Within r²SCAN+rVV10, hexagonal Mo$_2$Te$_3$ in P6$_3$/mcm, no. 193 is found to have a formation enthalpy of -0.04 eV per atom.
Within r2SCAN, orthorhombic Al$_2$ZrO$_5$ in Cmcm, no. 63 is found to have a formation enthalpy of -3.36 eV per atom.